- film of cubic SrHg(100) on tetragonal Cu₂ZnSnS₄(100): r2SCAN+rVV10 (remark: this method failed a lab check: work of separation) work of separation per unit area 2.26 J/m2
- film of hexagonal Ti₂GaN(0001) on cubic Au(111): r2SCAN+rVV10 work of separation per unit area 4.76 J/m2, minimum atom–atom distance between film and substrate 2.78 angstrom, contact potential difference (CPD) -0.378 eV
- film of hexagonal Sc₂O₂S(0001) on cubic BaSnO₃(100): r2SCAN+rVV10 work of separation per unit area 1.16 J/m2, minimum atom–atom distance between film and substrate 2.10 angstrom, interface dipole potential 0.420 eV
- film of cubic SmRh(100) on cubic ZrW₂(100): r2SCAN+rVV10 work of separation per unit area 5.34 J/m2, minimum atom–atom distance between film and substrate 2.50 angstrom, contact potential difference (CPD) 0.559 eV